DFT results

compound	space group	method	result
Ba2ZnTcO6	Fm-3m	r²SCAN	average Bader charge of Ba 1.60 e; average Bader charge of Zn 1.40 e; average Bader charge of Tc 2.48 e; average Bader charge of O -1.18 e
RbLiThS3	Cmcm	r²SCAN+rVV10	average Bader charge of Rb 0.83 e; average Bader charge of Li 0.87 e; average Bader charge of Th 2.36 e; average Bader charge of S -1.35 e
Zr3Rh4As4	Pm	r²SCAN	average Bader charge of Zr 1.66 e; average Bader charge of Rh -0.62 e; average Bader charge of As -0.63 e
NbRh3Zn2	Cmmm	r²SCAN	average Bader charge of Nb 1.47 e; average Bader charge of Rh -0.74 e; average Bader charge of Zn 0.37 e
Gd5Mg3	P4/mmm	r²SCAN	average Bader charge of Gd 0.43 e; average Bader charge of Mg -0.70 e
Mn4AlSnC2	P-6m2	r²SCAN	average Bader charge of Mn 0.71 e; average Bader charge of Al 0.29 e; average Bader charge of Sn -0.33 e; average Bader charge of C -1.40 e
Ag4BrClF2	Pmmn	r²SCAN	average Bader charge of Ag 0.63 e; average Bader charge of Br -0.48 e; average Bader charge of Cl -0.55 e; average Bader charge of F -0.75 e
Sc2MnAl	P4/mmm	r²SCAN	average Bader charge of Sc 1.31 e; average Bader charge of Mn -1.29 e; average Bader charge of Al -1.33 e
Li2TaVS4	P-6m2	r²SCAN	average Bader charge of Li 0.89 e; average Bader charge of Ta 1.60 e; average Bader charge of V 1.45 e; average Bader charge of S -1.21 e
YHf	P-6m2	r²SCAN	average Bader charge of Y 0.96 e; average Bader charge of Hf -0.96 e
Zr2FeGa3	P63/mmc	r²SCAN	average Bader charge of Zr 1.18 e; average Bader charge of Fe -0.42 e; average Bader charge of Ga -0.64 e
γ-CuBr	F-43m	r²SCAN	average Bader charge of Cu 0.53 e; average Bader charge of Br -0.53 e
LiCeF5	I41/a	r²SCAN	average Bader charge of Li 0.92 e; average Bader charge of Ce 2.71 e; average Bader charge of F -0.73 e
Zr2Fe2RhIrAl2	P-4m2	r²SCAN	average Bader charge of Zr 1.60 e; average Bader charge of Fe -0.75 e; average Bader charge of Rh -2.16 e; average Bader charge of Ir -2.80 e; average Bader charge of Al 1.62 e
La4CoGa12	Im-3m	r²SCAN	average Bader charge of La 1.28 e; average Bader charge of Co -0.35 e; average Bader charge of Ga -0.40 e
ZrTi2Ni2Pd2As4	Pm	r²SCAN	average Bader charge of Zr 1.65 e; average Bader charge of Ti 1.47 e; average Bader charge of Ni -0.18 e; average Bader charge of Pd -0.44 e; average Bader charge of As -0.84 e
LaMg4Ru	Pmma	r²SCAN	average Bader charge of La 0.95 e; average Bader charge of Mg 0.88 e; average Bader charge of Ru -4.29 e
C6H4LiNO3	C2/c	r²SCAN+rVV10	average Bader charge of Li 0.90 e; average Bader charge of C 0.44 e; average Bader charge of O -1.11 e; average Bader charge of N -0.70 e; average Bader charge of H 0.13 e
CrPS4	C2/m	r²SCAN+rVV10	average Bader charge of Cr 1.40 e; average Bader charge of P 1.54 e; average Bader charge of S -0.73 e
CdReO4I	C2/m	r²SCAN	average Bader charge of Cd 1.25 e; average Bader charge of Re 2.96 e; average Bader charge of O -0.95 e; average Bader charge of I -0.42 e
KVMoF6	P312	r²SCAN+U	average Bader charge of K 0.92 e; average Bader charge of V 1.62 e; average Bader charge of Mo 2.15 e; average Bader charge of F -0.78 e
Ca3Ni2Zn2P4	P-3m1	r²SCAN	average Bader charge of Ca 1.43 e; average Bader charge of Ni -0.25 e; average Bader charge of Zn 0.62 e; average Bader charge of P -1.26 e
Ca2ZnSn2	C2/m	r²SCAN	average Bader charge of Ca 1.36 e; average Bader charge of Zn -0.29 e; average Bader charge of Sn -1.22 e
CH6LiN5O5	P21/c	r²SCAN+rVV10	average Bader charge of Li 0.90 e; average Bader charge of C 1.46 e; average Bader charge of O -0.96 e; average Bader charge of N -0.27 e; average Bader charge of H 0.64 e